Calculated properties

Within r2SCAN, Ca1 Pt2 Sn1 (P63/mmc, No. 194) is found to have a Fermi-level DOS including spin-orbit effects of 0.52 per eV per atom.
Ba2 Cd2 P3 (C2/m, No. 12) was studied in r²SCAN+rVV10, where its atomic volume equals 26.6 A^3/atom.
Al1 Ga4 Mg5 (P4/mmm, No. 123) was studied in r2SCAN, where its electric field gradient (EFG) Vzz at aluminum nuclei equals -0.51 ×10²¹ V/m², its aluminum electric field gradient (EFG) asymmetry parameter equals 0.00, its abs(CQ) for Al equals 1.83 MHz and its highest ν_NQR(Al) equals 0.548 MHz.
Au4 Ca1 Mg2 (Immm, No. 71) was studied in r2SCAN, where its ε″ (interband, 3 eV) equals 5.7 and its ε″ (interband, 5 eV) equals 4.4.